First-principles data

Crystal, Symmetry, Theory, Remark, Formation energy from the elements [eV per atom]
SnPb4CGe4, I-4m2, HSE, doubtful: it includes the strain energy of another functional's geometry, 0.57
BeMnSe2, I-42d, GGA-PBEsol, -, -0.54
AuHg2InS4, Cm, GGA-PBEsol, -, -0.22
CoNi5Si3, I-4m2, HSE, -, -0.33
ZnSn2O3, P4mm, LDA, doubtful: it includes the strain energy of another functional's geometry, -1.39
CaZn2As2, P4/nmm, HSE, doubtful: it includes the strain energy of another functional's geometry, -0.47
lithium metavanadate, R-3, GGA-PBEsol, -, -2.41
Ni3Ge4, R-3m, mBEEF, doubtful: it includes the strain energy of another functional's geometry, -0.29
In3AlN3As, P3m1, rMS-RPBEl, doubtful: it includes the strain energy of another functional's geometry, 0.04
InScCl6, C2, rev-vdW-DF2, -, -1.77
CaNi4O8, R-3m, HSE, doubtful: it includes the strain energy of another functional's geometry, -1.28
PdRu5Ge3, Amm2, MACE-MPA-0 (machine-learned potential), -, -0.03